Simulation summary

Q: What does DFT-PBE give for a neutral Ti_Ca center in cubic perovskite CaTiO₃ (supercell size: 40 atoms)?
A: The maximum local spin moment is 1.576 μB.